Calculated properties

monoclinic aluminum tin bromide Al2SnBr8 [C2/m, #12] | r2SCAN+rVV10 | electrons per atom (filled shells, Al 3p): 1.6 | electrons per atom (filled shells, Sn 5s): 2.0 | band centre from the valence band top (filled shells, Sn 5s): -4.77 eV | electrons per atom (filled shells, Sn 5p): 1.4 | electrons per atom (filled shells, Br 4p): 5.3 | band centre from the valence band top (filled shells, Br 4p): -2.07 eV
orthorhombic barium platinum bismuth antimonide BaPtBiSb [Cmcm, #63] | r2SCAN+rVV10 | electrons per atom (filled shells, Bi 6p): 3.5 | band centre from the Fermi level (filled shells, Bi 6p): -3.34 eV | electrons per atom (filled shells, Sb 5s): 1.8 | band centre from the Fermi level (filled shells, Sb 5s): -9.50 eV | electrons per atom (filled shells, Sb 5p): 3.9 | band centre from the Fermi level (filled shells, Sb 5p): -2.90 eV